Simulation summary

Compound	Space group	System	Functional	Remark	Result
Rh5Ge7	I4mm	As substituting for Ge (site 1 of 3), 1 in 21	PBEsol	-	ΔE_sub -0.14 eV
Ag₂Cu₂In	R3̄m, No. 166	-	r2SCAN+D4	doubtful: it includes the strain energy of another functional's geometry	formation enthalpy 0.18 eV atom⁻¹
CrB-type nickel monoboride	-	-	LDA	-	DOS near E_F (about ±0.4 eV) 0.316 states/eV per atom
MgBeZnTe₃ (112̄0)	P3m1, No. 156	film 4.2 angstroms in thickness	HSE06	-	average distance from each atom to its closest neighbor 2.503 angstrom; vertical distance between the film's topmost and bottommost nuclei 2.859 angstrom; minimum nearest-neighbour distance 2.361 angstrom
half-Heusler ZrPdGe	-	-	HISS	-	theoretical electronic band gap 0.84 eV
BaPtZn	P6₃/mmc, No. 194	neutral Zn_Pt defect, 36-atom supercell	r2SCAN	-	DOS near E_F (about ±0.4 eV) 0.461 states/eV per atom
Mo₂Si₅C₇	R3m, No. 160	In_Mo defect (site 2 of 2), 25% In-doped	r2SCAN+SOC	-	DOS near E_F (about ±0.4 eV) 0.208 states/eV per atom
Nb₃TeI₇	P3m1, No. 156	isolated sheet, number of layers: 3	HSE12s	doubtful	electron affinity χ 3.90 eV
Rb₂PbGe₂Se₄	C2/m, No. 12	-	r2SCAN	-	formation enthalpy -0.75 eV atom⁻¹
Pd₅O₈	F4̄3m, No. 216	-	r2SCAN	-	average volume per atom 12.7 Å³ per atom
Ni₃AgSn₂Sb (010)	Cm, No. 8	film 10.3 angstroms in thickness	GAM	doubtful: it includes the strain energy of another functional's geometry	surface energy σ 0.75 J/m²
Mg4La5Al	P4/mmm	(110) surface, 10.9 Å film	PET-OMat-S (machine-learned potential)	-	surface energy σ 0.68 J/m²
In5Al2P4Sb3	Cm	neutral In-on-Al antisite (next to 4 P), 42-atom cell, from the pure elements	rev-vdW-DF2	doubtful: it includes the strain energy of another functional's geometry	defect formation enthalpy ΔH_f 0.44 eV
TaNb₄CN₄ (110)	I4mm, No. 107	film 4.4 angstroms in thickness	HSEsol	doubtful: the k-mesh, or the interpolation on it, may be too coarse	WF 2.91 eV
Lu2Pt	Pnma	(010) surface, 9.2 Å film	HSE06	doubtful: it includes the strain energy of another functional's geometry	surface energy σ 1.17 J/m²
KLiS (112̄0)	P6₃/mmc, No. 194	film 4.2 angstroms in thickness	PBEsol	-	theoretical min. direct gap 2.075 eV